Cs3AuO2 [Ibam, #72]
functional: r²SCAN
density: 5.83 g/cm³
energy above competing phases: 108 meV/atom
cohesive energy: 2.89 eV/atom

BaTeO3 [P21/m]
functional: r²SCAN
density: 5.54 g/cm³
energy above competing phases: -31 meV/atom
cohesive energy: 4.66 eV/atom

MgNiP [Pnma, #62]
functional: GGA-PBE
density: 4.59 g/cm³
cohesive energy: 3.86 eV/atom
states at Fermi level: 0.48 per eV per atom

KZnP [P63/mmc, #194]
functional: r²SCAN
density: 3.10 g/cm³
cohesive energy: 2.50 eV/atom

L12 Fe3Pt
functional: r²SCAN
density: 11.46 g/cm³
cohesive energy: 5.07 eV/atom
states at Fermi level: 0.93 per eV per atom

KPtTlH6 [F-43m, #216]
functional: r²SCAN
density: 5.37 g/cm³
energy above competing phases: 14 meV/atom
cohesive energy: 2.76 eV/atom

CaSn2P2 [P63/mmc, #194]
functional: r²SCAN
density: 3.77 g/cm³
cohesive energy: 3.63 eV/atom

FeNbO4 [Pnc2, #30]
functional: r2SCAN+rVV10
density: 5.45 g/cm³
energy above competing phases: 10 meV/atom
cohesive energy: 6.28 eV/atom